DFT results

Q: What does r²SCAN give for Cd5OS4 (space group I-4m2)?
A: The bulk modulus is 67 GPa.

Task: estimate the PET-OMat-S (machine-learned potential) result for KIrS2 (space group P63/mmc).
Answer: bulk modulus 66 GPa

Task: estimate the SevenNet-0 (machine-learned potential) result for CdIn2SiO6 (space group R3) (R3 order with 62% unlike pairs).
Answer: bulk modulus 157 GPa

Task: estimate the r²SCAN result for Ir7Ni (space group Fm-3m).
Answer: bulk modulus 353 GPa